Computed values

compound; system; theory; remark; result
H-capped Si(100)-(2×1) dimer surface, one H per dimer atom, after Br substitution of 0.8 H per square nanometre; reaction H(surface) + HBr(g) → Br(surface) + H2(g), surface unit cell of 1.18 nm²; RPBE//r²SCAN+rVV10; r2SCAN+rVV10 missed its lab check on metals; integral reaction energy at this coverage, averaged from zero coverage -0.69 eV
rearranged hexagonal La2O3(0001) surface, hydroxylated with OH groups, with 0.8 Cl/nm² substituted one-for-one for OH; reaction OH(surface) + HCl(g) → Cl(surface) + H2O(g), surface unit cell of 1.20 nm²; rev-vdW-DF2//r²SCAN+rVV10; not checked against measurements; integral reaction energy at this coverage, averaged from zero coverage -1.31 eV
(0001) face of β-Si3N4 (6.0 NH2 + 6.0 NH per nm²) after adsorption of 1.3 HCl per nm²; reaction HCl(g) → HCl(surface, split or whole), surface unit cell of 1.50 nm²; HSE06//r²SCAN+rVV10; not checked against measurements; "integral reaction energy at this coverage, averaged from zero coverage -0.89 eV; mean energy change of the reaction on going from 0.7 nm⁻² to this coverage -1.01 eV"
initially unpassivated silver (111) surface with iodine adsorbed to an areal density of 6.9 atoms/nm²; reaction HI(g) → I(surface) + 1/2 H2(g), surface unit cell of 0.86 nm²; r²SCAN+rVV10; "this method missed its lab check; a rebuilt layer, which a real surface needn't reach"; integral reaction energy at this coverage, averaged from zero coverage -1.36 eV
initially unpassivated tungsten (110) surface with oxygen adsorbed to an areal density of 14.2 atoms/nm²; reaction 1/2 O2(g) → O(surface), surface unit cell of 0.85 nm²; r²SCAN+rVV10; this method missed its lab check; "integral reaction energy at this coverage, averaged from zero coverage -4.24 eV; mean energy change of the reaction on going from 10.6 nm⁻² to this coverage -3.78 eV"
AlN(10-10), with one NH2 on each top Al and one H on each top N, after replacing 1.1 NH2 per nm² by F; reaction NH2(surface) + HF(g) → F(surface) + NH3(g), 0.93 nm² cell; rev-vdW-DF2//r²SCAN+rVV10; not checked against measurements; integral reaction energy at this coverage, averaged from zero coverage -1.37 eV
monolayer MoS2, after replacing 8.6 S per nm² by F; reaction S(surface) + HF(g) + 1/2 H2(g) → F(surface) + H2S(g), 1.40 nm² cell; r²SCAN+rVV10; "not checked against measurements; a rebuilt layer, which a real surface needn't reach"; "integral reaction energy at this coverage, averaged from zero coverage 1.35 eV; mean energy change of the reaction on going from 5.7 nm⁻² to this coverage 1.02 eV"
Mo(110) with 14.3 F atoms per nm² coadsorbed with a pre-existing (2×1) half monolayer of O in three-fold hollow sites; reaction F(g) → F(surface), surface unit cell of 1.12 nm²; RPBE//r²SCAN+rVV10; "r2SCAN+rVV10 missed its lab check; a rebuilt layer, which a real surface needn't reach"; integral reaction energy at this coverage, averaged from zero coverage -3.93 eV
initially unpassivated aluminum (111) surface with sulfur adsorbed to an areal density of 7.3 atoms/nm²; reaction 1/2 S2(g) → S(surface), surface unit cell of 0.83 nm²; RPBE//r²SCAN+rVV10; "r2SCAN+rVV10 missed its lab check; a rebuilt layer, which a real surface needn't reach"; "integral reaction energy at this coverage, averaged from zero coverage -2.03 eV; mean energy change of the reaction on going from 4.8 nm⁻² to this coverage -1.94 eV"
rearranged, initially bare monoclinic HfO2(001) surface in which 2.8 O atoms per nm² have each been replaced by 2 F; reaction O(surface) + 2 HF(g) → 2 F(surface) + H2O(g), surface unit cell of 1.05 nm²; HSE06//r²SCAN+rVV10; not checked against measurements; "integral reaction energy at this coverage, averaged from zero coverage -2.56 eV; mean energy change of the reaction on going from 0.9 nm⁻² to this coverage -2.45 eV"
hydroxylated β-Ga2O3(010) (5.8 terminal and 5.8 bridging OH/nm²) after adsorption of 0.7 HCl/nm²; reaction HCl(g) → HCl(surface, split or whole), surface unit cell of 1.37 nm²; RPBE//r²SCAN+rVV10; not checked against measurements; integral reaction energy at this coverage, averaged from zero coverage -0.73 eV
(111)-oriented bixbyite In2O3 hydroxylated to 3.4 bridging OH per nm² and then covered with 0.6 adsorbed HCl per nm²; reaction HCl(g) → HCl(surface, split or whole), surface unit cell of 1.78 nm²; r²SCAN+rVV10; "not checked against measurements; a rebuilt layer, which a real surface needn't reach"; integral reaction energy at this coverage, averaged from zero coverage -2.17 eV
Si0.5Ge0.5(100)-(2×1), one H per dimer atom, with 3.3 H per nm² then replaced by F; reaction H(surface) + HF(g) → F(surface) + H2(g), surface unit cell of 1.23 nm²; r²SCAN+rVV10; "this method missed its lab check on metals; one random arrangement of the alloy"; "integral reaction energy at this coverage, averaged from zero coverage -1.03 eV; mean energy change of the reaction on going from 1.6 nm⁻² to this coverage -1.02 eV"
partially I-substituted Ge(111):H (one H per top Ge atom, 2.4 H nm⁻² exchanged for I); reaction H(surface) + HI(g) → I(surface) + H2(g), surface unit cell of 1.25 nm²; (RPA+rSE)@PBEsol//r²SCAN+rVV10; r2SCAN+rVV10 missed its lab check on metals; integral reaction energy at this coverage, averaged from zero coverage -1.10 eV
hydroxyl-terminated anatase-phase TiO2(001) carrying 4.7 singly coordinated OH groups per nm², after 4.7 OH groups per nm² were each replaced by one F; reaction OH(surface) + HF(g) → F(surface) + H2O(g), surface unit cell of 1.28 nm²; rev-vdW-DF2//r²SCAN+rVV10; not checked against measurements; "integral reaction energy at this coverage, averaged from zero coverage -0.32 eV; mean energy change of the reaction on going from 3.1 nm⁻² to this coverage -0.22 eV"
Cl-covered GaAs(110) at a coverage of 1.5 Cl atoms/nm², starting from the clean surface; reaction 1/2 Cl2(g) → Cl(surface), surface unit cell of 1.35 nm²; RPBE//r²SCAN+rVV10; r2SCAN+rVV10 missed its lab check on metals; integral reaction energy at this coverage, averaged from zero coverage -1.28 eV